{"compound": "monoclinic HfO2", "system": "W interstitial, -1 charge state, S = 1/2, symmetry close to C1", "method": "r2SCAN on HSE06 geometries", "net spin on all the Hf atoms [electrons]": 0.06, "net spin on all the O atoms [electrons]": 0.26, "net spin on all the W atoms [electrons]": 0.68}